Simulation summary

Sn2CdHgSe4 [Pm]
functional: r2SCAN+D3(BJ)
alloy formation enthalpy from the R3m parent compounds SnHgSe2 and SnCdSe2: 0.619 meV per atom

Hg3CdSn4Se8 [No. 160]
functional: BEEF-vdW
alloy formation enthalpy from the R3m parent compounds SnHgSe2 and SnCdSe2: 0.627 meV per atom